Calculations on Ge1 Ir1 Si2 Sr1 (Fmm2, no. 42) with PET-MAD-S 1.6 (machine-learned potential) yield an energy of mixing from SrIrGe3 and SrIrSi3 in the I4mm structure of -13.05 meV/atom.